Simulation summary

Calculations on LiH (I4/mmm) (-1% biaxial strain in the (001) plane) with MS2 yield a calculated widest gap near the Fermi level of 3.339 eV and a calculated gap between filled and empty levels of 3.339 eV. Calculations on a (100) slab of CoRuGeSi (film thickness ~14 Å, plane indexed on the ordered lattice, Sn replacing the outermost Ge atoms) with DFT (PBE) yield a work function of 4.15 eV. Calculations on the (11-20) surface of hexagonal-diamond Ge (P63/mmc) (8.0 Å film, hydrogen-capped) with PBE+rVV10L yield an electron affinity of 3.26 eV. With LAK, we obtain for W3Nb2 (I4/mmm) a density of states within about 0.4 eV of the Fermi level of 0.530 states/eV per atom. Calculations on spinel Ga2ZnO4 with r2SCAN+D3(BJ) yield a formation energy of -2.04 eV/atom. Calculations on a sheet of 2H-WTe2 (P63/mmc) (4 layers) with vdW-DF2 yield an ionization energy of 4.90 eV. With DFT (PBEsol), we obtain for In substituting for Pb in tetragonal PbTiO3 (P4mm) (25% In) a net spin moment of the cell of 0.968 μB and a largest spin moment on one atom of 0.256 μB. Calculations on a neutral Ge-on-Si antisite (site 3 of 4) in Si4CGe3 (R3m) (32-atom cell) with GFN1-xTB (tight binding) yield a density of states within about 0.4 eV of the Fermi level of 0.089 states/eV per atom. With DFT (PBE), we obtain for a (110) slab of half-Heusler SnPdZr (11.2-Å-thick slab) a calculated band gap of 0.00 eV. With DFT (PBEsol), we obtain for the (100) surface of In2O3 (Pbcn) (4.0 Å film) an ionization energy of 6.11 eV. In experiments on In2O3 (Ia-3), the ionisation energy is 8.15 eV. With SevenNet-0 (machine-learned potential), we obtain for Al4MgCdO8 (F-43m) a bulk modulus of 176 GPa. Calculations on a sheet of SrBiS2F with DFT (PBEsol) yield an electron affinity of 4.38 eV.